Calculated properties

DFT (LDA) run on orthorhombic Al₂Ni [Immm, #71] finished: atomic volume = 12.7 Å^3/atom
MACE-MPA-0 (machine-learned potential) run on orthorhombic AlIrMo [Imma, #74] finished: lowest optical phonon frequency at Γ (imaginary shown as negative) = -40.13 cm^-1